DFT results

Formula & Case & Functional & Remark & Result \\
\hline
amorphous phase of In-Ga-Zn-O with 10:1:1 cation stoichiometry & O atom (bonded to 3 In; to 4 In without the defect; 1.83 Å from the defect) at an O vacancy holding one H (charge -1; as H on metal; the missing O was bonded to 4 In; nearest metals In at 2.2 Å, In at 2.2 Å, In at 2.2 Å, In at 2.3 Å and In at 3.6 Å) & r²SCAN & such values missed their lab check; a learned potential made the glass; it may ionize in a larger cell; metals trap two of the electrons, and in HSE06 such forms are almost never as stable as charge +1; the sign means little, as η is near 1 & ¹⁷O QCC (C_Q) 2.64 MHz; quadrupolar asymmetry 1 \\
Ru(0001)/a-SiO$_2$/Ru(0001) stack with 1.1 extra O atoms per nm² & Si atom (bonded to 3 O at 1.60 to 1.62 Å and 1 F at 1.61 Å; bonded to the added F; 2.9 Å into the amorphous SiO2 from the electrode's outer plane) at F on O's site (2.4 Å into the amorphous SiO2 from the electrode's outer plane) in a stack & r²SCAN ΔSCF & atoms' shifts narrowly missed their lab check; one small model of the interface; the oxide's binding energies are probably too high & Si 2p core-electron binding energy (CEBE) from the Fermi level, with one-line calibration to experiment 103.30 eV \\